LaPdRuSn2 (space group I-4m2)
functional: PET-MAD-S 1.6 (machine-learned potential)
remark: without LO-TO splitting
maximum zone-center phonon frequency (no LO-TO splitting): 211 1/cm

hexagonal niobium disilicide, (0001) slab, film 11.0 angstroms in thickness
functional: r²SCAN
DOS within ~0.2 eV of E_F: 0.715 states/eV per atom

intermetallic NiAuSn₈ (space group C222, no. 21), (010) slab, film 11.4 angstroms in thickness
functional: r²SCAN
remark: doubtful
DOS within ~0.2 eV of E_F: 0.427 states/eV per atom

NiSi (nickel monosilicide), (001)-cut slab, thickness of about 11 Å, with substitution of the outermost Ni by Pt
functional: optB88-vdW
WF: 4.93 eV